Calculated properties

DFT (r2SCAN) run on cubic HgY (space group No. 221) finished: 300 K resistivity of 8-nm-wide square nanowires calculated with the r²SCAN functional = 43.0 μΩ·cm